Computed values

When CdSnS$_{2}$(11$\bar{2}$0) [#186] (4.0 Å film) is calculated with HISS, the calculated energy band gap is 2.9 eV.
When Ba$_{3}$SrAu$_{2}$O [#71] is calculated with TM, the calculated energy band gap is 0.0 eV.
We ran HSEsol on In$_{2}$GaAs$_{3}$(110) [#20] (17.0 Å film) and found that its calculated energy band gap is 1.3 eV.
We ran HSE on Mg$_{3}$LaY$_{2}$Ir$_{3}$ [#38] and found that its calculated energy band gap is 0.0 eV.
We ran HSEsol+SOC on the (110) surface of V9Ir [C2/m] (7.9 Å film) and found that its calculated energy band gap is 0.0 eV.
When Hf$_{3}$NiC [#63] is calculated with HSEsol, the calculated energy band gap is 0.0 eV.
We ran HSE on Ca2SiGeO6 [Fm-3m] and found that its calculated energy band gap is 4.1 eV.
We ran HSE12 on the (11-20) surface of SrGaSiH [P3m1] (4.2 Å film) and found that its calculated energy band gap is 1.3 eV.